{"compound": "intermediate of the gas-phase ligand exchange Mo(CH2CHCH2)Cp(CO)2 + GeH4 → MoHCp(CO)2 + GeH3CH2CHCH2", "system": "singlet spin state, its reacting bonds limited to the old molybdenum–carbon and the new molybdenum–hydrogen", "method": "ωB97X-D3(BJ)", "Mo-C distance (bond that the reaction breaks) [Å]": 2.28, "Mo-C Mayer bond order (bond that the reaction breaks)": 0.99, "Ge-H distance (bond that the reaction breaks) [Å]": 2.38, "Ge-H Mayer bond order (bond that the reaction breaks)": 0.08, "Mo-H distance (bond that the reaction forms) [Å]": 1.70, "Mo-H Mayer bond order (bond that the reaction forms)": 0.72}